Calculated properties

Ga5PAs3Sb (R3m)
functional: PBEsol
remark: without LO-TO splitting
maximum zone-center phonon frequency (no LO-TO splitting): 348 cm^-1